At the r2SCAN level, the Sc 2p core level of Sc2Nb3Ge4 (Pnma) (reference: scandium, in space group 194) shows a core-level binding energy referenced to the Fermi level of 398.66 eV, a ΔBE of 0.36 eV, an initial-state shift of 0.08 eV and a final-state contribution to the core-level shift of 0.28 eV.